| Crystal | Symmetry | Case | Method | Remark | Result |
|---|---|---|---|---|---|
| SiHI* → SiH* + I* on Mo(321) | - | - | harmonic transition-state theory on optB88-vdW//rev-vdW-DF2 | the same calculation in rev-vdW-DF2 missed its lab check on barriers; the saddle is mainly another motion than the bond's breaking | log10 of the forward rate coefficient in s⁻¹ at 200 °C 11.0; log10 of the forward rate coefficient in s⁻¹ at 300 °C 11.2; log10 of the forward rate coefficient in s⁻¹ at 400 °C 11.4; log10 of the reverse rate coefficient in s⁻¹ per surface site at 300 °C, for unit coverages of the reacting species -5.8 |
| aminated m-HfO2(001) surface with bridging NH2 and bridging OH coverages of 3.8 and 3.8 nm⁻², respectively | - | C atom (bonded to 2 O and C, and to N of the surface) of intact adsorbed acetic acid, coverage 0.95 per nm² | PBEsol ΔSCF on r2SCAN+rVV10 geometries | not checked against measurements; the surface is metastable, as it has a lower form; at best metastable, as a reacted form is lower; a bond of the surface opens | BE(C 1s) − BE(C 1s, C bonded to 2 O and C in AcOH gas) -1.64 eV |
| bare Cu(111) | - | N atom (bonded to 2 H and N, and to Cu of the surface; one of 2 alike) of intact adsorbed N2H4, coverage 1.14 per nm² | PBEsol ΔSCF on r2SCAN+rVV10 geometries | - | binding energy Eb of the nitrogen 1s level with respect to the Fermi energy after calibration to one experimental line 400.91 eV |
| InGaZnO4 (amorphous) | - | O atom (of a hydroxyl; neighbours Zn at 2.07 Å (which has 5 O), Zn at 2.09 Å (5 O), In at 2.26 Å (7 O); H at 0.988 Å; 0.99 Å from the defect) at interstitial H (charge +1; as a hydroxyl; nearest metals Zn at 2.2 Å, Zn at 2.4 Å, Zn at 2.7 Å, In at 2.7 Å and In at 2.9 Å) | LAK with a full core hole on r2SCAN geometries | such values missed their lab check; a learned potential made the glass | chemical shift of the O K absorption edge onset vs. the same atom with the defect absent 1.76 eV; O K-edge NEXAFS centroid shift referenced to the same atom without the defect 0.63 eV |
| the aqueous cleavage of the Si-Si bond of Si(SiH3)2(OH)-SiH3 (a cluster model of silicon) by HF2⁻ | - | 3 further explicit waters, etchant at 1 mol/L, associative path | ωB97M-V/C-PCM//B3LYP-D4 | this method missed its lab check; the change with temperature is unreliable; rough, as its top isn't a saddle | base-10 logarithm of the per-bond Eyring rate in s⁻¹ at 80 °C and an etchant concentration of 1 mol L⁻¹ 0.5 |
| Mo(110)/ScAl(110) interface (bcc Mo, CsCl-type ScAl) | - | listed from the bottom up, matched at 9:4 surface cells, strained by up to 0.4%, each crystal's close-packed rows turned from the last one's by 19° | r2SCAN + Landauer transport | this method missed its lab check on sharp joins of pure metals; an idealized interface | area-specific resistance 3.25 fΩ m²; mean electron reflectivity seen from the lower Mo 82.8 %; average electron reflection probability on incidence from the upper ScAl 47.6 %; Landauer conductance divided by cross-sectional area 0.2005 ×10¹⁵ S/m² |
| the gas-phase dissociative ionization e⁻ + SnMe2(OMe) → SnMe(OMe) + CH3⁺ + 2 e⁻ | - | - | r2SCAN-D4//ωB97X-D3(BJ) | not checked against measurements | thermochemical reaction threshold ΔE(0 K) 11.34 eV |
| amorphous In-Ga-Zn oxide (In:Ga:Zn = 4:2:3) | - | In atom (with a share of the trapped electrons; neighbours O at 2.11, 2.13, 2.21 and 2.25 Å; nearest metal Zn at 2.74 Å; 2.8 Å from the defect) at interstitial H (charge -1; as a hydroxyl; nearest metals Zn at 2.3 Å, Ga at 2.5 Å, Zn at 2.6 Å, In at 2.8 Å and Zn at 2.9 Å) | r2SCAN | such values missed their lab check, which had only other elements; a learned potential made the glass; it may ionize in a larger cell; metals trap two of the electrons, and in HSE06 such forms are almost never as stable as charge +1; includes a lasting rearrangement of the glass | C_Q(¹¹⁵In) -289 MHz; electric-field-gradient (EFG) asymmetry η 0.49 |
| amorphous Al2O3 with 7.2 F per nm² | - | reaction MoOCl4 → MoOCl3* + Cl*, 1.11 nm² cell | r2SCAN+rVV10 | one patch of a glass that a learned potential made; the slab has a lower form | Bader net atomic charge of the reacting Al at the saddle point 2.58 e; Bader net atomic charge of the reacting F at the saddle point -0.83 e; Bader net atomic charge of the reacting Mo at the saddle point 2.47 e; Bader net atomic charge of the reacting Cl at the saddle point -0.77 e |
| one Li atom on free-standing monolayer h-BN with a four-atom hole (one N and its three neighbours) | - | - | rev-vdW-DF2 on r2SCAN+rVV10 geometries | the same calculation in r2SCAN+rVV10 missed its lab check | binding energy at the most stable site, relative to the free atom (positive = bound) 3.92 eV; lowest-energy-site energy with respect to an adatom on the pristine monolayer -3.74 eV |
| free-standing puckered SnSe ML with In at one Sn site | - | - | r2SCAN+rVV10 | not checked against measurements | formation energy in the 0 charge state from solid In and α-Sn 0.27 eV |
| α-cristobalite SiO2(101) surface with 4.9 single silanol groups per nm² | - | surface O atom (bonded to Si, and to Si of the adsorbate; 0.1 Å above the adsorbate-free surface's top heavy atom) beside the adsorbed product of the step O-SiMe2(NMe2)* + H → O-SiMe2* + HNMe2 (earlier: SiMe2(NMe2)2 binds at O-H and loses NMe2 as HNMe2), coverage 0.61 per nm² | r2SCAN+rVV10 | the product may have lower forms | O-Si bond distance 1.61 Å; oxygen–silicon bond distance to the adsorbate 1.64 Å |
| gas-phase reaction ReBr3 → ReBr2 + Br | - | - | ωB97M-V//PBE0-D3(BJ) | - | bond-breaking enthalpy at 298 K 249.6 kJ mol⁻¹; ΔG (298 K, 1 bar) 218 kJ mol⁻¹; ΔG (500 K, 1 bar) 195 kJ mol⁻¹; ΔG (700 K, 1 bar) 173 kJ mol⁻¹ |
| diamond cubic Si | Fd-3m | interstitial Ti, charge +1, 3 unpaired electrons | PBEsol | - | Ti–Si distance to the 4 nearest Si neighbors 2.47 Å; Ti–Si bond-stretching force constant (4 nearest Si neighbours) 5.7 eV/Å²; d(Ti–Si) for the 5th–10th nearest Si atoms 2.75 Å; Ti–Si stretching force constant for the 5th to 10th nearest Si atoms 2.4 eV/Å² |
| c-In2O3 | - | N_{i} defect, in its lowest form at each charge | DD-r2SCAN | the supercell may bias an open shell's anisotropy; not checked against measurements | lowest diagonal component of the elastic dipole tensor in its principal axes, for charge state +1 and a Fermi level at the valence band edge (positive if it swells the crystal) 7.9 eV; second-largest principal value of the elastic dipole tensor Pij at q = +1 with the Fermi level at the valence band edge (positive sign for expansion) 10.9 eV; highest principal component of the elastic dipole tensor, P_max (charge state +1, Fermi level at the valence band maximum, positive for expansion of the host) 16.4 eV |
| ferroelectric orthorhombic (Pca2_1) Hf0.25Zr0.75O2 with 3.12% uncompensated oxygen vacancies (per O site) | - | stress-free, one quasi-random Zr24Hf8O62 cell, single domain, axis 1 the long one and 3 along the polarization as counted from fluorite | LDA | not checked against measurements | C11 397 GPa; C22 380 GPa; C33 336 GPa; C23 125 GPa; C13 126 GPa; C12 168 GPa |
| aqueous [MoO3(C9H6NO)(H2O)]⁻ | - | distorted octahedral, singlet, ligand bound by 1 phenolic O and 1 ring N; ligand, in any protonation state: 8-hydroxyquinolinate | ωB97M-V/SMD//B3LYP-D4 with no outer waters | - | Wiberg bond order from Mo to the ligand's phenolic O 0.40; Mo–N(ring) Wiberg bond index 0.25; smallest Wiberg bond order between Mo and an oxo ligand 1.46; greatest Wiberg BO of any Mo–oxo bond 1.53; Mo–OH2 Wiberg bond index 0.13 |
| aqueous oxidation of the Si-H bond of SiH-H on an edge of a ten-atom cage cut from silicon and capped with H, as on a (100) face (a cluster model of silicon) by peracetic acid | - | 3 further explicit waters, etchant at 1 mol/L, multistep oxidation | ωB97M-V/SMD//B3LYP-D4 | this method missed its lab check | complexation free energy at 25 °C (reactant complex minus separated reactants) 20.4 kJ mol⁻¹; ΔG of the adduct intermediate with respect to the separate reactants at 25 °C 91.5 kJ mol⁻¹; second transition-state free energy at 25 °C for oxygen–hydrogen bond formation with hydrogen transfer and cleavage of the Si–H and O–O bonds, referenced to infinitely separated reactants 134.5 kJ mol⁻¹; product-complex free energy at 25 °C, referenced to the free reactants -391.9 kJ mol⁻¹ |
| GaAs | - | Er_{Ga} defect, neutral, 1e20 defects/cm³ | PBEsol (partly with r2SCAN force constants) + T-matrix and Boltzmann transport | the same calculation in r2SCAN missed its lab check; from a small supercell, whose images affect the defect strongly | average phonon-defect scattering rate at 0.5 THz 0.26 ns⁻¹; average phonon-defect scattering rate at 1 THz 21 ns⁻¹; average phonon-defect scattering rate at 1.5 THz 76 ns⁻¹; average phonon-defect scattering rate at 2 THz 87 ns⁻¹; average phonon-defect scattering rate at 3 THz 50 ns⁻¹; average phonon-defect scattering rate at 4 THz 8.8 ns⁻¹ |
| a Ga vacancy with added 2 H near the interface of amorphous SiO2 on amorphous InGaZnO4 | - | 2.6 Å into the amorphous InGaZnO4 from interface 1 | HSE06 | one site in one model | total spin magnetisation in charge state +3 0.00 μ_B |
| reaction [Ce(H2O)8]³⁺ + H3SiO4⁻ ⇌ [Ce(H3SiO4)(H2O)7]²⁺ + H2O in aqueous solution | - | ligand, in any protonation state: silicate | r2SCAN-D4/SMD//B3LYP-D4 with 12 explicit outer waters | the same calculation in ωB97M-V/SMD missed its lab check; the method's mean absolute error on like measurements is 1.9 log units; Ce's f orbital was held fixed, which can move it by several kJ/mol | log10 K_assoc at T = 25 °C 4.5 |
| non-polar orthorhombic (Pbcn) HfO2 with Fe on 6.25% of the cation sites and compensating vacancies on 1.56% of the O sites | - | stress-free, one quasi-random Hf30Fe2O63 cell | PBEsol | not checked against measurements | energy difference from the polar Pca2_1 phase, E − E(Pca2_1) 62.6 meV per formula unit |
| an intermediate of the gas-phase oxidative addition Ru(chd)(CO)2 + HCl → RuH(chd)Cl(CO)2 | - | singlet, with both the old and the new bonds; chd: 1,3-cyclohexadiene | PBE0-D3(BJ)//ωB97X-D3(BJ) | not checked against measurements | ΔH_298 with respect to the isolated reactants -33.4 kJ mol⁻¹ |
| non-crystalline In–Ga–Zn oxide with [In]:[Ga]:[Zn] = 1:2:1 | - | O atom (bonded to 2 In and 2 Ga; 3.74 Å from the defect) at an O vacancy holding one H (charge +1; as H on metal; the missing O was bonded to 1 In, 1 Ga and 1 Zn; nearest metals Ga at 1.7 Å, Zn at 1.9 Å, In at 2.9 Å, Zn at 3.5 Å and Ga at 3.5 Å) | r2SCAN | such values missed their lab check; a learned potential made the glass; includes a lasting rearrangement of the glass | ¹⁷O quadrupole coupling constant (C_Q) 2.31 MHz; electric-field-gradient (EFG) asymmetry η 0.58 |